DFT results

Within M08-SO, rutile SnO2 (space group P42/mnm) (+2% biaxial strain in the (100) plane) is found to have a calculated Eg of 5.9 eV. In the lab, unstrained SnO2 (P42/mnm) shows a band gap of 3.5 eV (approximate).
MgLaAgSi2 (space group I-4m2) was studied in PBEsol, where its νH equals 0.269, its vL (polycrystal) equals 5.164 km s⁻¹, its speed of sound (shear waves, polycrystal) equals 2.903 km s⁻¹ and its Debye characteristic temperature from elastic data equals 355.6 K.
AsSbSr4 (space group Cmcm) was studied in PBEsol, where its volume equals 34 Å^3/atom.
AsBaF (space group Cmcm) (ε_biax = -2% in the (001) plane) was studied in r2SCAN+SOC (remark: doubtful), where its DOS within ~0.2 eV of EF equals 0.158 states/eV per atom.
Al2B2GaN5 (space group R3m) (-2.25% biaxial (0001) strain at constant perpendicular cell length) was studied in HSE06, where its calculated Eg equals 3.5 eV.
B2NP (space group I-42d) was studied in r²SCAN (remark: without LO-TO splitting), where its top zone-centre optical mode equals 931 cm-1.
gallium orthovanadate (space group Cmcm) was studied in r²SCAN (remark: without LO-TO splitting), where its top zone-centre optical mode equals 963 cm-1.
HfN4Zr3 (space group Pm-3m) was studied in PET-OMat-S (machine-learned potential), where its min. optical phonon freq. at Γ (imag. as negative) equals 157.9 cm-1.
Within HISS+SOC, BaO8V2Zr (space group P-3m1) is found to have a stiffness matrix element C33 of 99.83 GPa, a stiffness matrix element C44 of 28.80 GPa, a νH of 0.311, a vL (polycrystal) of 5.456 km s⁻¹, a speed of sound (shear waves, polycrystal) of 2.859 km s⁻¹ and a Debye characteristic temperature from elastic data of 373.8 K.
Within HSE06, hcp Ru (space group P63/mmc) (+3% uniaxial strain along [0001]) is found to have a DOS within ~0.2 eV of EF of 0.650 states/eV per atom, a mean Fermi speed of 8.085 10⁵ m/s and an applied uniaxial stress (σ > 0 for tension) of 18.01 GPa.
Within r²SCAN, chalcopyrite magnesium germanium diphosphide (at p = 1.5 GPa) is found to have a volume of 22 Å^3/atom.
Within HISS, Mg6ZnSn (space group Amm2) is found to have a calculated Eg of 0.0 eV.
NbRuBi (space group F-43m) was studied in LDA, where its CBM effective mass equals 0.29 m_e.
CsKTe (space group F-43m) was studied in PBEsol, where its bulk modulus B0 equals 13 GPa.
ZrTiZnN (space group P2/m) was studied in HSE06, where its bulk modulus B0 equals 137 GPa.
CuGaMg4 (space group I422) was studied in r²SCAN (remark: doubtful: the k-mesh, or the interpolation on it, may be too coarse), where its lattice parameter a equals 6.581 Å and its lattice parameter c equals 5.241 Å.
Within rev-vdW-DF2, Br6IrKRb2 (space group Fm-3m) is found to have a maximum phonon frequency at Γ (simulation cell) of 229.1 cm-1, a νH of 0.306, a vL (polycrystal) of 2.685 km s⁻¹, a speed of sound (shear waves, polycrystal) of 1.419 km s⁻¹ and a Debye characteristic temperature from elastic data of 145.8 K.
In3AlP3As (space group Amm2) (on the lattice of Ga3AlP3As) was studied in LDA, where its calculated direct gap Eg,dir equals 1.381 eV.
HgCd3S2Te2 (space group P3m1) was studied in SG4, where its min. optical phonon freq. at Γ (imag. as negative) equals 17.61 cm-1.
Ru2Ni (space group I4/mmm) was studied in r2SCAN+rVV10, where its E_form equals 0.2 eV/atom.
Ag2BaSn2 (space group I4/mmm) (ε_biax = +1.5% in the (100) plane) was studied in HSE06, where its DOS within ~0.2 eV of EF equals 0.344 states/eV per atom, its strain energy per atom equals 3.673 meV per atom and its direction-averaged in-plane stress σip (positive for tension) equals 1.438 GPa.
InS4Sb (space group P2/m) was studied in rVV10, where its E_form equals -0.4 eV/atom.
Within LDA, MgRh2Ta (space group P4/mmm) is found to have a DOS within ~0.2 eV of EF of 0.746 states/eV per atom and a mean Fermi speed of 3.987 10⁵ m/s.
Within HSE06, Rb2AgIrCl6 (space group I4/m) is found to have an E_form of -1.2 eV/atom.